Computed values

Task: estimate the DFT (r2SCAN) result for GeSi7 in R-3m.
Answer: enthalpy of formation 0.00 eV per atom

Q: What does DFT (r2SCAN) give for HfMoO5 in Pnma?
A: The ρ is 5.40 g/cm3, the energy above the convex hull of competing phases is 87 meV/atom and the cohesive energy of the solid is 6.47 eV per atom.

Q: What does DFT (r2SCAN) give for Tb6Zr6N11 in C2/m?
A: The ρ is 8.53 g/cm3, the energy above the convex hull of competing phases is 24 meV/atom and the density of states at the Fermi level is 0.19 per eV per atom.

Q: What does r2SCAN+U give for Ba4Cu3O6(SeO3) in R3m?
A: The net magnetic moment μ is 0.00 Bohr magnetons per atom.

Task: estimate the hybrid DFT (HSE06) result for Ag2CdSiSeS3 in Cm.
Answer: enthalpy of formation -0.54 eV per atom

Q: What does band alignment in G0W0 (on r2SCAN's bands) give for the (10-14) surface of TlGa2(BO3)3 in P-3c1?
A: The G₀W₀ ionisation potential (IP) is 9.30 eV and the G0W0 electron affinity of the most stable surface is 4.59 eV.

Task: estimate the an estimate of Ce³⁺'s light (r2SCAN+U ΔSCF and a learned potential's force constants) result for Cs2CaH4 in I4/mmm.
Answer: estimated Ce³⁺ Stokes shift 0.28 eV and estimated FWHM of each of the two Ce³⁺ emission bands at 300 K 313 meV

Task: estimate the DFT (r2SCAN) result for a (NH4)6Tl3Mg8RuF27(100) slab in P1.
Answer: surface formation energy 0.64 J/m²

Task: estimate the r2SCAN+rVV10 result for CuHgInTe3 in Cm.
Answer: enthalpy of formation -0.27 eV per atom

Task: estimate the DFT (r2SCAN) result for TiTaMo4 in P4/mmm.
Answer: bulk modulus K 226 GPa

Q: What does hybrid DFT (HSE06) give for perovskite YGaO3?
A: The enthalpy of formation is -2.84 eV per atom.

Task: estimate the hybrid DFT (HSE06) result for Al2GeSiTe2 in P-3m1.
Answer: calculated bandgap 1.48 eV